First-principles data

We ran r²SCAN on Li2Au2Ni [P4/mmm, #123] (1 + 1 superlattice) and found that its calculated band gap is 0.00 eV.

We ran BEEF-vdW on Nb2V2PdIn [Cmmm, #65] (1 + 1 superlattice) and found that its calculated band gap is 0.00 eV.

We ran PBEsol+DMFT on NbPt3 [I4/mmm] and found that its calculated band gap is 0.00 eV.

When Sr2SiGeO6 [P4/mmm] (1 + 1 superlattice) is calculated with LC-ωPBE, the calculated band gap is 8.62 eV.